Simulation summary

formula, case, theory, remark, result
unfunctionalized NiAl(110), "ordered monolayer of the phosphonic acid C6H2F5O3P (R-PO(OH)2 → RPO3H* + ½ H2, R = pentafluorophenyl), 4.33 molecules/nm², 2 per cell", optB88-vdW on rev-vdW-DF2 geometries, this kind of calculation missed its lab check; such changes were mostly too negative; noisy by about 0.05 eV, Φ_coated − Φ_uncoated -0.40 eV
"bare tetragonal SrTiO3(001), TiO2-ended", "ordered monolayer of the alcohol C18H38O (R-OH → RO* + H*, R = octadecyl, H* on a surface anion), 3.3 molecules/nm², 1 per cell", BEEF-vdW on rev-vdW-DF2 geometries, this kind of calculation missed its lab check; such changes were mostly too negative, "ΔWF upon coating (vacuum-level offset, band bending not included) -0.62 eV"